{"compound": "exchange reaction Sn(CH₃)₄(g) + AlH₃(g) → SnH(CH₃)₃(g) + AlH₂(CH₃)(g)", "method": "transition-state theory with Eckart tunneling on ωB97M-V//ωB97X-D3(BJ)", "remark": "not checked against measurements", "log₁₀[k_∞(100 °C)/(cm³ molec⁻¹ s⁻¹)]": -17.3, "log₁₀[k_∞(200 °C)/(cm³ molec⁻¹ s⁻¹)]": -16.5, "log₁₀[k_∞(300 °C)/(cm³ molec⁻¹ s⁻¹)]": -15.9, "log₁₀[k_∞(400 °C)/(cm³ molec⁻¹ s⁻¹)]": -15.4}
{"compound": "the gas-phase addition WOF4 + SiH4 → WH(SiH3O)F4", "method": "transition-state theory with Eckart tunneling on ωB97M-V//ωB97X-D3(BJ)", "remark": "not checked against measurements; may be far slower at low pressure", "log₁₀[k_∞(100 °C)/(cm³ molec⁻¹ s⁻¹)]": -28.4, "log₁₀[k_∞(200 °C)/(cm³ molec⁻¹ s⁻¹)]": -25.1, "log₁₀[k_∞(300 °C)/(cm³ molec⁻¹ s⁻¹)]": -22.9, "log₁₀[k_∞(400 °C)/(cm³ molec⁻¹ s⁻¹)]": -21.4}
{"compound": "insertion SiCl(CH₃)₃(g) + SiH₂(g) → CH₃Si(CH₃)₂SiH₂Cl(g)", "method": "transition-state theory with Eckart tunneling on ωB97M-V//ωB97X-D3(BJ)", "remark": "this method missed its lab check on rates; overstated, as the saddle lies below the reactants; may be far slower at low pressure", "log₁₀[k_∞(100 °C)/(cm³ molec⁻¹ s⁻¹)]": -14.0, "log₁₀[k_∞(200 °C)/(cm³ molec⁻¹ s⁻¹)]": -14.0, "log₁₀[k_∞(300 °C)/(cm³ molec⁻¹ s⁻¹)]": -14.0, "log₁₀[k_∞(400 °C)/(cm³ molec⁻¹ s⁻¹)]": -13.9}
{"compound": "gas-phase proton-transfer reaction SiH(CH₃)₃ + HCl → SiHCl(CH₃)₂ + CH₄", "method": "transition-state theory with Eckart tunneling on ωB97M-V//ωB97X-D3(BJ)", "remark": "this method missed its lab check on rates", "log₁₀[k_∞(100 °C)/(cm³ molec⁻¹ s⁻¹)]": -33.9, "log₁₀[k_∞(200 °C)/(cm³ molec⁻¹ s⁻¹)]": -29.5, "log₁₀[k_∞(300 °C)/(cm³ molec⁻¹ s⁻¹)]": -26.6, "log₁₀[k_∞(400 °C)/(cm³ molec⁻¹ s⁻¹)]": -24.5}
{"compound": "gas-phase reaction Ru(dmbd)(CO)2 + Si(OH)(NH2)3 → RuH(OSi(NH2)3)(dmbd)(CO)2", "system": "second reactant: a molecular model of a silanol on nitride; surface modeled: silicon nitride; dmbd: 2,3-dimethylbutadiene", "method": "transition-state theory with Eckart tunneling on PBE0-D3(BJ)//ωB97X-D3(BJ)", "remark": "not checked against measurements; part of the path wasn't followed, so the barrier may be higher", "log₁₀[k_∞(100 °C)/(cm³ molec⁻¹ s⁻¹)]": -28.3, "log₁₀[k_∞(200 °C)/(cm³ molec⁻¹ s⁻¹)]": -25.9, "log₁₀[k_∞(300 °C)/(cm³ molec⁻¹ s⁻¹)]": -24.3, "log₁₀[k_∞(400 °C)/(cm³ molec⁻¹ s⁻¹)]": -23.2}
{"compound": "AlH(CH₃)₂ + SiHCl₃ → Al(SiCl₃)(CH₃)₂ + H₂ (silylation, gas phase)", "method": "transition-state theory with Eckart tunneling on ωB97M-V//ωB97X-D3(BJ)", "remark": "not checked against measurements", "log₁₀[k_∞(100 °C)/(cm³ molec⁻¹ s⁻¹)]": -28.5, "log₁₀[k_∞(200 °C)/(cm³ molec⁻¹ s⁻¹)]": -25.6, "log₁₀[k_∞(300 °C)/(cm³ molec⁻¹ s⁻¹)]": -23.7, "log₁₀[k_∞(400 °C)/(cm³ molec⁻¹ s⁻¹)]": -22.4}
{"compound": "gas-phase abstraction Ru(PhEt)(chd) + CH3 → Ru(cyclo[C(CHCH3)CHCHCHCHCH])(chd) + CH4", "system": "PhEt: ethylbenzene, chd: 1,3-cyclohexadiene", "method": "transition-state theory with Eckart tunneling on r2SCAN-D4//ωB97X-D3(BJ)", "remark": "not checked against measurements", "log₁₀[k_∞(100 °C)/(cm³ molec⁻¹ s⁻¹)]": -16.3, "log₁₀[k_∞(200 °C)/(cm³ molec⁻¹ s⁻¹)]": -15.7, "log₁₀[k_∞(300 °C)/(cm³ molec⁻¹ s⁻¹)]": -15.3, "log₁₀[k_∞(400 °C)/(cm³ molec⁻¹ s⁻¹)]": -15.0}
{"compound": "gas-phase proton-transfer reaction Al(CH₃)₂Cl + HCOOH → Al(HCOO)(CH₃)₂ + HCl", "method": "transition-state theory with Eckart tunneling on r2SCAN-D4//ωB97X-D3(BJ)", "remark": "the same calculation in ωB97M-V missed its lab check on rates; overstated, as the saddle lies below the reactants", "log₁₀[k_∞(100 °C)/(cm³ molec⁻¹ s⁻¹)]": -11.8, "log₁₀[k_∞(200 °C)/(cm³ molec⁻¹ s⁻¹)]": -12.3, "log₁₀[k_∞(300 °C)/(cm³ molec⁻¹ s⁻¹)]": -12.5, "log₁₀[k_∞(400 °C)/(cm³ molec⁻¹ s⁻¹)]": -12.6}
{"compound": "formation of MoCl₃ and SiH₃Cl from MoCl₄ and SiH₃ via gas-phase abstraction", "method": "transition-state theory with Eckart tunneling on ωB97M-V//ωB97X-D3(BJ)", "remark": "not checked against measurements; in ωB97M-V at 300 °C it's limited by collisions, so only an upper bound; overstated, as the saddle lies below the reactants", "log₁₀[k_∞(100 °C)/(cm³ molec⁻¹ s⁻¹)]": -9.4, "log₁₀[k_∞(200 °C)/(cm³ molec⁻¹ s⁻¹)]": -9.4, "log₁₀[k_∞(300 °C)/(cm³ molec⁻¹ s⁻¹)]": -9.6, "log₁₀[k_∞(400 °C)/(cm³ molec⁻¹ s⁻¹)]": -10.0}
{"compound": "the gas-phase reaction WCl5 + Si(OCH3)(OSiH3)3 → W(OSi(OSiH3)3)Cl4 + CH3Cl", "system": "second reactant: a molecular model of a methoxy group; surface modeled: silica", "method": "transition-state theory with Eckart tunneling on PW6B95-D3(BJ)//ωB97X-D3(BJ)", "remark": "not checked against measurements; strong spin-orbit coupling is left out", "log₁₀[k_∞(100 °C)/(cm³ molec⁻¹ s⁻¹)]": -25.9, "log₁₀[k_∞(200 °C)/(cm³ molec⁻¹ s⁻¹)]": -23.8, "log₁₀[k_∞(300 °C)/(cm³ molec⁻¹ s⁻¹)]": -22.4, "log₁₀[k_∞(400 °C)/(cm³ molec⁻¹ s⁻¹)]": -21.3}
{"compound": "exchange reaction TiI₄(g) + SiH(CH₃)₃(g) → TiHI₃(g) + SiI(CH₃)₃(g)", "method": "transition-state theory with Eckart tunneling on ωB97M-V//ωB97X-D3(BJ)", "remark": "not checked against measurements", "log₁₀[k_∞(100 °C)/(cm³ molec⁻¹ s⁻¹)]": -27.2, "log₁₀[k_∞(200 °C)/(cm³ molec⁻¹ s⁻¹)]": -24.5, "log₁₀[k_∞(300 °C)/(cm³ molec⁻¹ s⁻¹)]": -22.8, "log₁₀[k_∞(400 °C)/(cm³ molec⁻¹ s⁻¹)]": -21.6}
{"compound": "the gas-phase ligand exchange PtCl2(CO)2 + Al(CH3)3 → Pt(CH3)Cl(CO)2 + Al(CH3)2Cl", "method": "transition-state theory with Eckart tunneling on r2SCAN-D4//ωB97X-D3(BJ)", "remark": "not checked against measurements; overstated, as the saddle lies below the reactants", "log₁₀[k_∞(100 °C)/(cm³ molec⁻¹ s⁻¹)]": -14.9, "log₁₀[k_∞(200 °C)/(cm³ molec⁻¹ s⁻¹)]": -15.0, "log₁₀[k_∞(300 °C)/(cm³ molec⁻¹ s⁻¹)]": -15.0, "log₁₀[k_∞(400 °C)/(cm³ molec⁻¹ s⁻¹)]": -14.9}